Within r2SCAN+rVV10, a self-trapped hole in Mg2Cd2TeSe3 in C2, monoclinic (remark: no self-trapped carrier was found) is found to have a self-trapping energy of 0.00 eV.
A self-trapped hole in Li3AlN2 in Ia-3, cubic was studied in DFT-r2SCAN, where its self-trapping energy equals 0.14 eV, its level energy relative to the VBM (E − E_VBM) equals 0.96 eV and its structural distortion energy ΔE_dist equals 0.82 eV.